Computed values

La12Ni6Pb (space group Im-3, #204) by r2SCAN => magnetic moment per atom 0.00 μ_B/atom
Ba4CaTi5O15 (space group P4/mmm) by r2SCAN => magnetic moment per atom 0.00 μ_B/atom